Calculations on Ru solute at the Σ3 (112)[1-10] STGB in fcc Ir (substituting for Ir 0.5 Å from the boundary plane, one solute atom per 0.72 nm²) with r2SCAN (remark: this method missed its lab check) yield an E_seg vs. substitutional solute in bulk Ir (E_seg < 0: segregation favored) of 0.18 eV.